DFT results

Crystal; Symmetry; Case; Functional; Remark; Result
TaW3S4Se4; Pm; Nb substituting for W (site 3 of 3), 1 in 6; GFN1-xTB (tight binding); -; density of states within about 0.4 eV of the Fermi level 0.531 states/eV per atom
ordered Hf₀.₅Zr₀.₃₇₅Ti₀.₁₂₅; #31; -; r²SCAN+SOC; -; density of states within about 0.4 eV of the Fermi level 0.961 states/eV per atom
Co₆NiCu₃; #156; -; OFR2; -; "density of states within about 0.4 eV of the Fermi level 0.849 states/eV per atom; spin polarisation near the Fermi level -61.36 %; largest spin moment on one atom 1.722 μB"
La₁₀Sn₄O₃; #139; neutral La vacancy (VLa) (site 3 of 4), 34 atoms per supercell; r²SCAN+SOC; -; density of states within about 0.4 eV of the Fermi level 0.794 states/eV per atom
Ni₅Si₂; #10; Au replacing Ni (AuNi) (11-fold site), on 1 of 20 sublattice sites; optB86b-vdW; -; density of states within about 0.4 eV of the Fermi level 0.557 states/eV per atom
Sn5Ge7; P2; In substituting for Ge (site 4 of 4), 1 in 14; vdW-DF-cx; -; density of states within about 0.4 eV of the Fermi level 0.163 states/eV per atom
NiB₄; #166; Ga replacing B (GaB) (7-fold site), on 1 of 52 sublattice sites; HISS; -; density of states within about 0.4 eV of the Fermi level 0.091 states/eV per atom
Zr₇P₄; #2; S replacing P (SP) (site 4 of 4), on 1 of 16 sublattice sites; r2SCAN; -; density of states within about 0.4 eV of the Fermi level 0.599 states/eV per atom
Ga4N3As; Pm; -; PBEsol; -; density of states within about 0.4 eV of the Fermi level 0.060 states/eV per atom
anti-ThCr2Si2-type La₂BiO₂; -; -; vdW-DF; -; density of states within about 0.4 eV of the Fermi level 0.178 states/eV per atom
MgScGa; P63/mmc; neutral Ga vacancy, 36-atom cell; HSE06; -; density of states within about 0.4 eV of the Fermi level 0.313 states/eV per atom
CoPdSi4; R-3m; neutral Si-on-Co antisite, 24-atom cell; HSE06; -; density of states within about 0.4 eV of the Fermi level 0.218 states/eV per atom
ordered Hf₀.₅Zr₁.₅N; #164; -; r²SCAN+SOC; -; density of states within about 0.4 eV of the Fermi level 0.667 states/eV per atom
Sn2Pt3S2Se8; P3m1; Te substituting for S (next to 3 Pt), 1 in 6; HSE06+D3(BJ); -; density of states within about 0.4 eV of the Fermi level 0.100 states/eV per atom
Hf₃Zr₂C₂N₃; #8; neutral Zr vacancy (VZr) (next to 6 N), 30 atoms per supercell; HSE06; -; density of states within about 0.4 eV of the Fermi level 0.165 states/eV per atom
AgCu₂TiS₄; #121; P replacing S (PS), on 1 of 16 sublattice sites; r2SCAN; -; density of states within about 0.4 eV of the Fermi level 0.468 states/eV per atom
CuF3; Im-3; Cd substituting for Cu, 1 in 8; r²SCAN+D3(BJ); -; density of states within about 0.4 eV of the Fermi level 0.328 states/eV per atom
BaRuRhP2; I-4m2; neutral Ru vacancy, 25-atom cell; PBEsol; -; density of states within about 0.4 eV of the Fermi level 0.438 states/eV per atom
HfCo₄Al₃; #123; Nb replacing Hf (NbHf), on 1 of 4 sublattice sites; BEEF-vdW; -; "density of states within about 0.4 eV of the Fermi level 0.528 states/eV per atom; spin polarisation near the Fermi level 29.76 %; net spin moment of the cell 5.558 μB; largest spin moment on one atom 0.427 μB"
La6AuGa; C2/m; Ge substituting for Ga, 1 in 4; r2SCAN; -; density of states within about 0.4 eV of the Fermi level 0.965 states/eV per atom
ordered ScTe₀.₅Se₀.₅; #187; neutral Te vacancy (VTe), 36 atoms per supercell; PBEsol; -; density of states within about 0.4 eV of the Fermi level 0.782 states/eV per atom
Ca₆IrAg₅; #12; Pd replacing Ag (PdAg) (next to 8 Ca), on 1 of 15 sublattice sites; r²SCAN+SOC; -; density of states within about 0.4 eV of the Fermi level 0.526 states/eV per atom
SrMg₁₁Pt; #2; neutral Sr-on-Mg antisite defect (SrMg) (next to 8 Mg and 2 Pt), 26 atoms per supercell; r2SCAN; -; density of states within about 0.4 eV of the Fermi level 0.464 states/eV per atom
Co₄InSe₈; #119; P replacing Se (PSe) (3-fold site), on 1 of 16 sublattice sites; LDA; -; density of states within about 0.4 eV of the Fermi level 0.662 states/eV per atom
WSnTe₄; #1; -; BEEF-vdW; -; density of states within about 0.4 eV of the Fermi level 0.602 states/eV per atom
W₃ReSe₈; #25; Nb replacing W (NbW) (site 3 of 3), on 1 of 6 sublattice sites; mBEEF; -; density of states within about 0.4 eV of the Fermi level 0.305 states/eV per atom
Y₅HfN₆; #12; neutral Y vacancy (VY) (site 3 of 3), 36 atoms per supercell; r2SCAN; -; density of states within about 0.4 eV of the Fermi level 0.022 states/eV per atom
Hf₂TiS₂Se₄; #164; neutral Ti-on-Hf antisite defect (TiHf), 36 atoms per supercell; optB88-vdW; doubtful: the average over energy may be far from the value at the Fermi level itself, and can even change the other way; density of states within about 0.4 eV of the Fermi level 0.313 states/eV per atom
Ga2NAs; Cm; -; r²SCAN+D3(BJ); -; density of states within about 0.4 eV of the Fermi level 0.070 states/eV per atom
La₂RuCo₃; #194; -; r²SCAN+SOC; -; density of states within about 0.4 eV of the Fermi level 1.217 states/eV per atom
Au₁₂AgZn₃; #123; neutral Ag self-interstitial (Agᵢ), 32 atoms per supercell; PBEsol; -; density of states within about 0.4 eV of the Fermi level 0.276 states/eV per atom
Co3Pd5Ni2; P3m1; Rh substituting for Co (site 2 of 3), 16.7% Rh; WC; -; "density of states within about 0.4 eV of the Fermi level 1.274 states/eV per atom; spin polarisation near the Fermi level -52.91 %; net spin moment of the cell 16.2 μB; largest spin moment on one atom 1.977 μB"